Calculated properties

[r2SCAN with HSE06 band edges] Sr on amorphous HfSiO4 (remark: a learned potential made the glass; doubtful): p-type Schottky barrier = 5.15 eV
[r2SCAN with HSE06 band edges] HfO2 covered by Ru (remark: a learned potential made the glass; doubtful): p-type Schottky barrier = 3.40 eV
[r2SCAN with hybrid band edges] SrO on a 4H-SiC substrate (remark: a learned potential made the glass): valence band offset E_v(4H-SiC) − E_v(SrO) = 1.86 eV
[r2SCAN with HSE06 band edges] MoSn on amorphous Al2O3 (remark: a learned potential made the glass; doubtful): p-type Schottky barrier = 4.01 eV
[r2SCAN with HSE06 band edges] HfSiO4 covered by AlBa (remark: a learned potential made the glass; doubtful): p-type Schottky barrier = 5.27 eV
[r2SCAN with hybrid band edges] amorphous Ta0.5Tb0.5O1.71N0.19 on 4H-SiC (remark: a learned potential made the glass; 4f levels left out): valence band offset E_v(4H-SiC) − E_v(Ta0.5Tb0.5O1.71N0.19) = 1.87 eV
[r2SCAN+rVV10 with HSE06 band edges] NbAs(001) (I4_1md)/PbS(100) (Fm-3m) interface (remark: this method failed a lab check: a barrier's change between two metals on one substrate): p-type Schottky barrier = 0.0227 eV
[r2SCAN with hybrid band edges] Ta0.9Zr0.1O1.49N0.64 on a 4H-SiC substrate (remark: a learned potential made the glass): valence band offset E_v(4H-SiC) − E_v(Ta0.9Zr0.1O1.49N0.64) = 0.985 eV
[r2SCAN with hybrid band edges] Lu0.7Al0.3O1.5 on a 4H-SiC substrate (remark: a learned potential made the glass): valence band offset E_v(4H-SiC) − E_v(Lu0.7Al0.3O1.5) = 2.43 eV
[r2SCAN with HSE06 band edges] CaHf on amorphous ZrO2 (remark: a learned potential made the glass; doubtful): p-type Schottky barrier = 4.38 eV
[r2SCAN with hybrid band edges] amorphous Al0.8Ba0.2O0.85N0.37 on GaN (remark: a learned potential made the glass): valence band offset E_v(GaN) − E_v(Al0.8Ba0.2O0.85N0.37) = -0.107 eV
[r2SCAN with HSE06 band edges] Pt3Si on amorphous ZrO2 (remark: a learned potential made the glass; doubtful): p-type Schottky barrier = 3.10 eV
[r2SCAN with HSE06 band edges] ZrO2 covered by Ta (remark: a learned potential made the glass; doubtful): p-type Schottky barrier = 3.95 eV
[r2SCAN with HSE06 band edges] IrW on amorphous HfO2 (remark: a learned potential made the glass; doubtful): p-type Schottky barrier = 3.62 eV
[r2SCAN with HSE06 band edges] Al2O3 covered by Pt3Be (remark: a learned potential made the glass; doubtful): p-type Schottky barrier = 3.16 eV
[r2SCAN+rVV10 with HSE06 band edges] 1L-PbI2 in contact with ZrN(100) (remark: the sheet didn't stay whole; this method failed a lab check: a barrier's change between two contacts, against spectra): p-type Schottky barrier = 1.28 eV
[r2SCAN with HSE06 band edges] Pt3Os on amorphous SiO2 (remark: a learned potential made the glass; doubtful): p-type Schottky barrier = 4.23 eV
[r2SCAN with HSE06 band edges] SiO2 covered by Pt (remark: a learned potential made the glass; doubtful): p-type Schottky barrier = 4.12 eV
[r2SCAN with HSE06 band edges] Al2O3 covered by BaSi (remark: a learned potential made the glass; doubtful): p-type Schottky barrier = 5.06 eV
[r2SCAN+rVV10 with HSE06 band edges] Fm-3m YP(100) on Fm-3m PbS(100) (remark: this method failed a lab check: a barrier's change between two metals on one substrate): p-type Schottky barrier = 0.125 eV
[r2SCAN with hybrid band edges] amorphous Hf2Sc2O7 on GaN (remark: a learned potential made the glass): valence band offset E_v(GaN) − E_v(Hf2Sc2O7) = 1.03 eV
[r2SCAN with HSE06 band edges] SiO2 covered by Pt3Ba (remark: a learned potential made the glass; doubtful): p-type Schottky barrier = 6.12 eV
[r2SCAN with HSE06 band edges] PtW on amorphous SiO2 (remark: a learned potential made the glass; doubtful): p-type Schottky barrier = 4.54 eV
[r2SCAN with HSE06 band edges] CrTi on amorphous HfO2 (remark: a learned potential made the glass; doubtful): p-type Schottky barrier = 4.25 eV